First-principles data

HISS gives the C interstitial near the SiO2/4H-SiC(11-20) interface (interface 2, 4.6 Å inside the a-SiO2, the +2 charge state binding to 1 O and 1 Si, the -2 state to 1 O and 2 Si) (remark: one site in one model; shallow levels aren't counted; includes a wider rearrangement of the stack; its rebonding leaves an atom further out short of a bond) a trap charge state in equilibrium with EF at Ev of 4H-SiC of 2 e and a stable charge state at the CBM of 4H-SiC of -1 e.